At the r2SCAN+rVV10 level, Ge11Si3 (R3) shows an electron density-of-states effective mass of 1.22 m₀, a smallest principal value of the conduction-band effective mass tensor of 0.23 m₀, a largest principal value of the conduction-band effective mass tensor of 0.25 m₀, an energy of the next band above the CBM at the same k-point, relative to the CBM of 0.73 eV, a hole DOS mass of 0.85 m₀ and a mh* along the lightest direction of 0.24 m₀.
According to the learned potential PET-MAD, at its own relaxed structure and not DFT's, SrLaP2 (R-3m) has a volume after relaxation with a machine learning potential of 28.62 Å³ per atom, a MLFF-predicted E_form after MLFF relaxation of -1.403 eV/atom and an energy relative to competing phases from a machine-learning potential at its own optimized geometries of 136 meV atom⁻¹.
According to DD-r2SCANH with spin-orbit coupling, cadmium orthotellurate (P2_1/c) has a calculated energy band gap of 3.33 eV.
According to DD-r2SCANH with spin-orbit coupling, SrGaGeH (P3m1) has a calculated energy band gap of 1.05 eV.
At the DFT (r2SCAN) level, LiDyTi2O6 (R3) shows a max. k_t² of 33.6 %, a maximum longitudinal piezoelectric coefficient d33 of 75.5 pC/N, an e33,max of 5.43 C/m2, a largest thin-film transverse piezoelectric coefficient e31,f of 6.99 C/m2, a piezoelectric voltage coefficient g33 along the direction of its maximum of 94.0 mV m/N and a maximum energy harvesting figure of merit e31,f²/ε of 61.0 GPa.
According to r2SCAN+rVV10, K2IrSe6 (R-3) has an atomic volume of 25.4 Å³ per atom.
According to r2SCAN+rVV10, Y8Ru4N3 (P4/mmm) has a net magnetic moment μ of 0.00 μ_B/atom.
At the hybrid DFT (HSE06) level, zirconia (P-43m) shows a calculated energy band gap of 5.75 eV. As measured, ZrO2 (phase not stated) has a band gap of 5.8 eV (gate oxide).
According to DFT (r2SCAN), SrAlSnH (P3m1) has an atomic volume of 22.4 Å³ per atom.
At the DFT (r2SCAN) level, KSnAs3O6 (R3) shows a hole effective mass in the heaviest direction of 11.24 m₀, a splitting between the top two valence bands at the VBM of 0.37 eV, a minimum interband spacing to the next-higher band over near-edge electron states of 0.43 eV, a smallest separation ΔE_min to the next band for near-edge hole states of 0.24 eV, an energy of the lowest opposite-spin conduction state above the conduction band minimum of 0.00 eV and an abs(Ev↑ − Ev↓) of 0.00 eV.
According to DFT-PBE, Cu2MgTe2 (P-3m1) has a hole effective mass in the heaviest direction of 1.47 m₀, a hole DOS mass of 3.26 m₀, a splitting between the top two valence bands at the VBM of 0.25 eV, a smallest separation ΔE_min to the next band for near-edge hole states of 0.00 eV and a complexity factor Nv*K* for electrons of 6.8.
At the r2SCAN, of the electrons alone level, lead iodide (Pnma) shows a birefringence Δn of 0.237 and a refractive index (RI) of 2.618. In the lab, PbI2 (P-3m1) shows a refractive index of 2.7.
According to PET-MAD, harmonic (on a structure that the potential relaxed and DFT didn't), LaIrZnH2 (P6_3/mmc) (element: H) has a minimum optical mode frequency at Γ from a machine-learning force field (MLFF, imaginary modes negative) of 57 1/cm, a highest zone-centre mode wavenumber from an ML force field neglecting LO/TO splitting of 1912 1/cm, a lowest phonon frequency at cell-doubling wavevectors from a machine-learning potential (negative if imaginary) of 30 1/cm, a most negative phonon frequency (MLIP, 0 if no imaginary modes) of 0 1/cm, a MLIP maximum phonon frequency of 1912 1/cm and an average phonon frequency from a machine-learning interatomic potential of 483 1/cm.
According to r2SCAN+rVV10, RbSn2IBr4 (I4/mcm) (remark: or more) has a largest principal value of the conduction-band effective mass tensor of 50 m₀.
At the Boltzmann equation in PBEsol level, La4O5S (P-3m1) (temperature: 300) shows a PBEsol mean lattice thermal conductivity κL at 300 K of 2.95 W/(m·K).
At the DFT (r2SCAN) level, LiMgIrH6 (F-43m) shows a ΔEf of -0.49 eV/atom.
At the DFT (r2SCAN) level, CsYO2 (R-3m) shows a density of 5.69 g/cm3, a formation energy with respect to competing phases of -36 meV atom⁻¹ and a cohesive energy of 5.51 eV/atom.
According to DFT (r2SCAN), SrPbGeSe4 (Ama2) (temperature: 300) has a highest principal lattice thermal conductivity (LTC) at 300 K from an r2SCAN phonon BTE calculation of 0.37 W/(m·K), a 300 K lattice thermal conductivity (LTC) in the lowest-κ direction from r2SCAN Boltzmann transport calculations of 0.33 W/(m·K), a ratio of maximum to minimum directional lattice thermal conductivity at 300 K from the Boltzmann transport equation with the r2SCAN functional of 1.14, a directionally averaged lattice thermal conductivity κl at 300 K for a monoisotopic composition (Peierls–Boltzmann equation, r2SCAN) of 0.35 W/(m·K), a r2SCAN average phonon linewidth-to-frequency ratio at 300 K of 6.6 % and a wave-like tunneling fraction of the lattice thermal conductivity at 300 K calculated with r2SCAN of 44 %.
According to hybrid DFT (HSE06), CaZnOS (P63mc) has a calculated smallest direct band-gap energy Eg,dir of 4.11 eV. Measurements on it find a band gap of 3.7 eV (hexagonal).
According to hybrid DFT (HSE06), lithium nitride hydride (I4_1/a) has a calculated smallest direct band-gap energy Eg,dir of 3.39 eV.
According to DFT (r2SCAN), Tl2FeBrF4 (P4/mmm) (remark: or more) has a largest principal value of the conduction-band effective mass tensor of 50 m₀ and a hole effective mass in the heaviest direction of 50 m₀.
According to DFT (r2SCAN), CaBiO2Br (I4mm) has a high-frequency dielectric constant ε∞ of 4.46, a lowest zone-centre optical mode frequency of 58 1/cm, a highest Γ-point phonon frequency including LO–TO splitting of 536 1/cm and a mean polar phonon frequency of 78 1/cm.
At the r2SCAN+rVV10 level, Ba2TaS4 (I4/mmm) shows a transparency bandwidth above the lowest plasmon energy of 0.85 eV, a hyperbolic bandwidth of 0.31 eV, a chroma C* of 11, a lightness in CIE L*a*b* colour space of 59, a CIELAB a* of -4 and a b* component in CIE L*a*b* color space of -10.
At the DFT-PBEsol level, Li2As (Fm-3m) shows a clean-limit London penetration depth of 63 nm, a ξ0 (clean limit) of 48 nm, a spread of SC gap Δ(k) over the FS of 24 % and a thermodynamic critical field μ₀H_c(T = 0 K) of 77 mT.
According to r2SCAN+rVV10, manganese telluride (P6_3/mmc) has an electron density-of-states effective mass of 1.24 m₀, a smallest principal value of the conduction-band effective mass tensor of 0.42 m₀, a largest principal value of the conduction-band effective mass tensor of 0.79 m₀, an energy of the next band above the CBM at the same k-point, relative to the CBM of 0.32 eV, a hole DOS mass of 0.71 m₀ and a mh* along the lightest direction of 0.37 m₀. Experimentally, MnTe (hexagonal, P63/mmc) has a hole mass of 0.35 m_e (single crystal, 2.5e+17 carriers per cm³, 100 K, p-type, from thermopower and resistivity).
At the r2SCAN+rVV10 level, Cs4KThP3 (C2/m) shows a net magnetic moment μ of 0.00 μ_B/atom.
At the DFT (r2SCAN) level, ScPdAu3 (Cm) shows a ΔEf of -0.64 eV/atom.
According to DFT-PBE, La4BC4N (Pm) has an atomic volume of 16.7 Å³ per atom.
According to hybrid DFT (HSE06), beryllium imide (P4/nmm) has a calculated energy band gap of 4.68 eV.
According to DFT (r2SCAN), SrRhPb3 (I4mm) has a ΔEf of -0.40 eV/atom.
At the r2SCAN+rVV10 level, HgAl2O4 (Fd-3m) shows a calculated energy band gap of 1.85 eV.
At the hybrid DFT (HSE06) level, CdAsP (I2_12_12_1) shows a calculated energy band gap of 1.14 eV.